Computed values

## ilmenite-type CdSnO₃, -1.5% uniaxial strain parallel to [112̄0]
GW (G0W0 from PBE) results
calculated E_g^dir: 2.416 eV
measured: unstrained CdSnO3 (ilmenite, R-3): band gap 3.07 eV

## Ga2Al2As3Sb (space group C2)
rev-vdW-DF2 results
orientationally averaged effective hole mass (harmonic average): 0.110 m0
Hill shear modulus: 36.42 GPa
E_VRH: 90.54 GPa
Hill-averaged Poisson ratio: 0.243
Vickers hardness predicted by an empirical model: 5.499 GPa

## LaPt4Zn2 (space group I4/mmm)
hybrid DFT (HSE06) results
density of electronic states g(E) within roughly 0.2 eV on either side of the Fermi level: 0.358 states/eV per atom

## orthorhombic MgSiPSb (space group No. 24), keeping the MgSiPAs lattice
evGW@r²SCAN results
calculated band gap: 1.18 eV

## A-type Y₂O₃ (space group No. 164), uniaxial strain ∥ [11̄00]: +2.25%, transverse dimensions constant
hybrid DFT (HSE06) results
calculated E_g^dir: 5.786 eV
measured: unstrained Y2O3 (cubic, Ia-3): band gap 5.6 eV

## TiTaSi3C5 (space group P3m1)
DFT (r2SCAN) results
volume per atom: 11.7 Å³ per atom

## Ba2SeH2 (space group I4/mmm)
AM05 results
calculated E_g^dir: 2.110 eV

## tetragonal TiSnO₄ (space group No. 119), superlattice period 1 + 1
DFT (r2SCAN) results
highest Γ-point phonon frequency of the simulation cell: 783.7 1/cm

## Cr3Si-type Mo₃Al
r²SCAN+rVV10 results
E_form: -0.25 eV atom⁻¹

## monoclinic LaBiO₄ (space group No. 15)
DFT-LDA results
remark: doubtful: it includes the strain energy of another functional's geometry
E_form: -2.34 eV atom⁻¹

## monoclinic K₄SSe (space group No. 12)
r²SCAN-L results
calculated E_g^dir: 2.058 eV

## tetragonal Mg₂SiGeSb₄ (space group No. 82)
TM results
orientationally averaged effective hole mass (harmonic average): 0.168 m0

## MgPb4S5 (space group R-3m)
DFT-LDA results
volume per atom: 23.8 Å³ per atom

## orthorhombic TiHg (space group No. 51), keeping the TiAu lattice
DFT (r2SCAN) results
calculated band gap: 0.00 eV

## rhombohedral AlN (space group No. 160), +0.8% uniaxial strain parallel to [0001]
MEAM (force field) results
total energy per atom referenced to zero strain: 0.535 meV atom⁻¹
uniaxial stress (tension positive): 2.056 GPa

## monoclinic Ca₃Nb₂O₈ (space group No. 12)
DFT (PBEsol) results
low-frequency dielectric constant: 18.3
measured: Ca3Nb2O8 (phase not stated): static permittivity 41 (ceramic, at 8.6 GHz)